With optB88-vdW//rev-vdW-DF2, we obtain for the reaction Ru(C6H6)(tmm)(g) + H2(g) → Ru(s) + C6H6(g) + 2 C2H4(g) (tmm: trimethylenemethane) (remark: this method missed its lab check, putting depositions too far uphill) a ΔE_rxn (electronic) of -1.30 eV, a ΔG_rxn (200 °C, each gas at 1 bar) of -2.15 eV, a ΔG_rxn (300 °C, each gas at 1 bar) of -2.34 eV and a ΔG_rxn (400 °C, each gas at 1 bar) of -2.53 eV.
Calculations on the reaction WCl5(g) → W(s) + 5/2 Cl2(g) with r2SCAN+rVV10//rev-vdW-DF2 (remark: this method missed its lab check, putting depositions too far uphill) yield a ΔE_rxn (electronic) of 5.56 eV, a ΔG_rxn (200 °C, each gas at 1 bar) of 4.68 eV, a ΔG_rxn (300 °C, each gas at 1 bar) of 4.51 eV and a ΔG_rxn (400 °C, each gas at 1 bar) of 4.34 eV.
With RPBE//rev-vdW-DF2, we obtain for the reaction Rh(EtCp)(CO)2(g) + 7 O2(g) → Rh(s) + 7 CO2(g) + 2 CO(g) + 9/2 H2(g) (remark: this method missed its lab check, putting depositions too far uphill) a ΔE_rxn (electronic) of -25.56 eV, a ΔG_rxn (200 °C, each gas at 1 bar) of -29.37 eV, a ΔG_rxn (300 °C, each gas at 1 bar) of -30.01 eV and a ΔG_rxn (400 °C, each gas at 1 bar) of -30.66 eV.
With optB88-vdW//rev-vdW-DF2, we obtain for the reaction IrCp(CO)2(g) + 5 HCOOH(g) → Ir(s) + 12 CO(g) + 15/2 H2(g) (remark: this method missed its lab check, putting depositions too far uphill) a ΔE_rxn (electronic) of 11.93 eV, a ΔG_rxn (200 °C, each gas at 1 bar) of 0.87 eV, a ΔG_rxn (300 °C, each gas at 1 bar) of -1.00 eV and a ΔG_rxn (400 °C, each gas at 1 bar) of -2.88 eV.
Calculations on the reaction Ni(iPr-dad)2(g) + 2 SiH4(g) → NiSi2(s) + 4 CH3CN(g) + 4 C2H4(g) + 6 H2(g) (iPr-dad: 1,4-diisopropyl-1,4-diazabutadiene) with optB88-vdW//rev-vdW-DF2 (remark: this method missed its lab check, putting depositions too far uphill) yield a ΔE_rxn (electronic) of 5.94 eV, a ΔG_rxn (200 °C, each gas at 1 bar) of -3.23 eV, a ΔG_rxn (300 °C, each gas at 1 bar) of -4.88 eV and a ΔG_rxn (400 °C, each gas at 1 bar) of -6.54 eV.
With r2SCAN+rVV10//rev-vdW-DF2, we obtain for the reaction Co(CO)3(NO)(g) + 3 H2O(g) → Co(s) + 3 CO2(g) + 3 H2(g) + NO(g) (remark: this method missed its lab check, putting depositions too far uphill) a ΔE_rxn (electronic) of 1.38 eV, a ΔG_rxn (200 °C, each gas at 1 bar) of -0.59 eV, a ΔG_rxn (300 °C, each gas at 1 bar) of -0.89 eV and a ΔG_rxn (400 °C, each gas at 1 bar) of -1.19 eV.
Calculations on the reaction Cu(hfac)(vtms)(g) + 3/2 [Al(N(CH3)2)3]2(g) + 7/2 H2(g) → CuAl2(s) + Al(N(CH3)2)2(hfac)(g) + vtms(g) + 7 HN(CH3)2(g) (hfac: hexafluoroacetylacetonate, vtms: vinyltrimethylsilane, SiC5H12) with r2SCAN+rVV10//rev-vdW-DF2 (remark: this method missed its lab check, putting depositions too far uphill) yield a ΔE_rxn (electronic) of 2.19 eV, a ΔG_rxn (200 °C, each gas at 1 bar) of -0.56 eV, a ΔG_rxn (300 °C, each gas at 1 bar) of -1.23 eV and a ΔG_rxn (400 °C, each gas at 1 bar) of -1.87 eV.
Calculations on the reaction 3 MoI4(g) + 7 SiHCl3(g) + H2(g) → Mo3Si(s) + 6 SiCl2I2(g) + 9 HCl(g) with optB88-vdW//rev-vdW-DF2 (remark: this method missed its lab check, putting depositions too far uphill) yield a ΔE_rxn (electronic) of 2.39 eV, a ΔG_rxn (200 °C, each gas at 1 bar) of 0.09 eV, a ΔG_rxn (300 °C, each gas at 1 bar) of -0.36 eV and a ΔG_rxn (400 °C, each gas at 1 bar) of -0.81 eV.
With r2SCAN+rVV10//rev-vdW-DF2, we obtain for the reaction MoO2(acac)2(g) + 4/3 O3(g) → Mo(s) + 10 CO(g) + 7 H2(g) (acac: acetylacetonate) (remark: this method missed its lab check, putting depositions too far uphill) a ΔE_rxn (electronic) of 6.59 eV, a ΔG_rxn (200 °C, each gas at 1 bar) of -5.41 eV, a ΔG_rxn (300 °C, each gas at 1 bar) of -7.51 eV and a ΔG_rxn (400 °C, each gas at 1 bar) of -9.60 eV.
With optB88-vdW//rev-vdW-DF2, we obtain for the reaction MoH2Cp2(g) + 2 SiH3CH3(g) → MoSi2(s) + 6 C2H2(g) + 6 H2(g) (remark: this method missed its lab check, putting depositions too far uphill) a ΔE_rxn (electronic) of 12.94 eV, a ΔG_rxn (200 °C, each gas at 1 bar) of 5.91 eV, a ΔG_rxn (300 °C, each gas at 1 bar) of 4.66 eV and a ΔG_rxn (400 °C, each gas at 1 bar) of 3.38 eV.
With r2SCAN+rVV10//rev-vdW-DF2, we obtain for the reaction 9 AlH3(N(CH3)3)(g) + Co2(CO)8(g) → Co2Al9(s) + 9 N(CH3)3(g) + 8 CO(g) + 27/2 H2(g) (remark: this method missed its lab check, putting depositions too far uphill) a ΔE_rxn (electronic) of 3.56 eV, a ΔG_rxn (200 °C, each gas at 1 bar) of -9.74 eV, a ΔG_rxn (300 °C, each gas at 1 bar) of -12.29 eV and a ΔG_rxn (400 °C, each gas at 1 bar) of -14.85 eV.
With optB88-vdW//rev-vdW-DF2, we obtain for the reaction Co(tmeda)Cl2(g) + 4 SiH3Cl(g) → CoSi2(s) + tmeda(g) + 2 SiHCl3(g) + 5 H2(g) (tmeda: tetramethylethylenediamine) (remark: this method missed its lab check, putting depositions too far uphill) a ΔE_rxn (electronic) of -2.43 eV, a ΔG_rxn (200 °C, each gas at 1 bar) of -3.97 eV, a ΔG_rxn (300 °C, each gas at 1 bar) of -4.24 eV and a ΔG_rxn (400 °C, each gas at 1 bar) of -4.52 eV.